First-principles data

CdPb5S6 (P-3m1), (10-10) slab, 7.1 Å film; GGA-PBEsol; surface energy per unit area: 0.45 J/m²
Cu5Ni4Co (C2/m), (1 0 0) slab, 12.4 Å film; r²SCAN; electron work function: 4.40 eV
Ga5In2As6Sb (R3m), neutral gallium-on-arsenic antisite (Ga_As) (site 4 of 6), 42-atom cell, from the pure elements; r²SCAN+D4 (remark: doubtful: it includes the strain energy of another functional's geometry); defect formation energy: 2.12 eV
Bi2ZnF8 (C2/m); r²SCAN; enthalpy of formation: -2.58 eV atom⁻¹
Ni2PtMo (I4/mmm); optB88-vdW; density of states N(E) averaged over approximately EF ± 0.4 eV: 0.869 states/eV per atom
Si2N2O (Cmc21), Co substituting for Si, 1 in 16; HISS (remark: doubtful); computed widest band gap in the vicinity of the Fermi level: 2.355 eV
HgCd5SeTe5 (P3m1), neutral missing cadmium atom (v_Cd) (site 4 of 5), 36-atom cell; HSE (remark: doubtful); cell spin magnetic moment: 0.500 Bohr magnetons; largest local magnetic moment (spin contribution): 0.081 Bohr magnetons
In4Ca3Ge2 (P31m), substitutional aluminum on the indium site (Al_In) (12-fold site), 1 in 12; GGA-PBEsol; density of states N(E) averaged over approximately EF ± 0.4 eV: 0.371 states/eV per atom
AsSe2, neutral missing arsenic atom (v_As) in a sheet, 30-atom cell; LDA (remark: doubtful); cell spin magnetic moment: 0.000 Bohr magnetons; largest local magnetic moment (spin contribution): 0.000 Bohr magnetons
TiZr2S3Se3, substitutional tin on the zirconium site (Sn_Zr) (next to 3 S and 3 Se) in a sheet, 1 in 6; PET-OMat-S (machine-learned potential); ΔE_sub: 3.76 eV
L1₁-ordered CuPt, substitutional silver on the platinum site (Ag_Pt), 1 in 16; r²SCAN; density of states N(E) averaged over approximately EF ± 0.4 eV: 0.460 states/eV per atom
beta-MoSi2; optB86b-vdW (remark: doubtful: the gap is so narrow that the bands may be crossed or inverted); computed bandgap: 0.05 eV
La4HfAs5 (I4), (100) surface, 18.8 Å film; optB88-vdW; computed bandgap: 0.00 eV
Ga6SbAs5 (P31m), neutral native gallium interstitial (Ga_i), 36-atom cell; r²SCAN; computed widest band gap in the vicinity of the Fermi level: 0.510 eV; computed energy separation between the highest filled and lowest empty states: 0.000 eV
ZnAuFe (P4/nmm), (0 0 1) slab, 9.5 Å film; r²SCAN; surface energy per unit area: 1.02 J/m²
Al2CaO4 (P21/m), (0 1 0) slab, 5.7 Å film; GGA-PBEsol; surface energy per unit area: 1.07 J/m²
In6P5As (Pm), substitutional silicon on the phosphorus site (Si_P) (site 2 of 5), 1 in 10; GGA-PBEsol; computed widest band gap in the vicinity of the Fermi level: 0.202 eV; computed energy separation between the highest filled and lowest empty states: 0.000 eV
Ga2In2PAs3 (P1), substitutional magnesium on the indium site (Mg_In) (site 1 of 4), 1 in 8; r²SCAN; computed widest band gap in the vicinity of the Fermi level: 0.602 eV; computed energy separation between the highest filled and lowest empty states: 0.000 eV
LiCs2Sb (Cmcm); PBE0; photon energy at which the absorption coefficient reaches 10 μm⁻¹: 2.744 eV; optical reflectivity at a wavelength of 589 nm: 20.87 %; refractive index at 589 nm: 2.682; k at 589 nm: 0.000; refractive index at 193 nm: 1.073; k at 193 nm: 1.155
HgMgTe2 (Pmn21); r²SCAN; volume per atom: 34.6 Å³ per atom
HfZrAg2 (P4mm), (110) surface, 9.7 Å film; HSE; electron work function: 4.25 eV
Al6PSb5 (Pmm2); GGA-PBEsol; me*: 0.22 mₑ
CaPdGe (P21/c); HSE; computed bandgap: 0.00 eV
WSn3Cd3O12 (R3), neutral native oxygen interstitial (O_i), 38-atom cell; optB86b-vdW; computed widest band gap in the vicinity of the Fermi level: 1.709 eV; computed energy separation between the highest filled and lowest empty states: 1.709 eV
PdLi2I6, substitutional potassium on the lithium site (K_Li) in a sheet, 1 in 8; HISS; computed widest band gap in the vicinity of the Fermi level: 1.685 eV; computed energy separation between the highest filled and lowest empty states: 1.685 eV
TaInMn2O6 (R3), substitutional nitrogen on the oxygen site (N_O) (site 1 of 2), 1 in 24; GW (G₀W₀@r²SCAN); computed widest band gap in the vicinity of the Fermi level: 2.878 eV; computed energy separation between the highest filled and lowest empty states: 2.878 eV
Al6GaP6As (R3m), neutral missing aluminum atom (v_Al) (site 3 of 6), 42-atom cell; HSE; computed widest band gap in the vicinity of the Fermi level: 0.770 eV; computed energy separation between the highest filled and lowest empty states: 0.331 eV; cell spin magnetic moment: 3 Bohr magnetons; largest local magnetic moment (spin contribution): 0.411 Bohr magnetons
GaIn2NaI4 (P2/m), neutral iodine-on-sodium antisite (I_Na), 32-atom cell, from the pure elements; mBEEF (remark: doubtful: it includes the strain energy of another functional's geometry); defect formation energy: 3.78 eV
Ga6PAs5 (Cm); GGA-PBEsol; volume per atom: 22.2 Å³ per atom
HgPbSSe (P3m1), substitutional gallium on the lead site (Ga_Pb), 1 in 9; PET-OMAD-S (machine-learned potential); ΔE_sub: 0.27 eV
Ca4Ir (I41/amd), (001) surface, 8.1 Å film; r²SCAN; average nearest-neighbour interatomic distance: 2.753 angstrom; geometric slab thickness excluding atomic radii: 6.970 angstrom; smallest interatomic separation: 2.636 angstrom
SbNO (Cc); HSE; computed bandgap: 2.62 eV